According to LDA on r2SCAN+rVV10 geometries, a free-standing (-111) slab of monoclinic (P21/c) HfO2 with 3 cation layers (H2O coverage of 4 per 44 Å² on each side) (remark: not checked against measurements) has an energy above the monoclinic bulk (space group P21/c), with H2O referenced to the free molecule at 0 K of -380.8 meV per cation.
According to r2SCAN+rVV10, a free-standing (111) slab of monoclinic (P21/c) ZrO2 with 2 cation layers (H2O coverage of 4 per 49 Å² on each side) (remark: not checked against measurements) has an energy above the monoclinic bulk (space group P21/c), with H2O referenced to the free molecule at 0 K of -134.6 meV per cation.
According to r2SCAN on r2SCAN+rVV10 geometries, a free-standing (010) slab of polar orthorhombic (Pca21) Hf0.5Zr0.5O2 with 6 cation layers (spontaneous polarization along c, Hf/Zr/Hf/Zr plane sequence, top and bottom surfaces each with 4 H2O added per 27 Å²) (remark: not checked against measurements) has an energy above the monoclinic bulk (space group P21/c), with H2O referenced to the free molecule at 0 K of -188.4 meV per cation and a parent bulk phase energy with the monoclinic (P21/c) bulk set to zero of 54.6 meV per cation.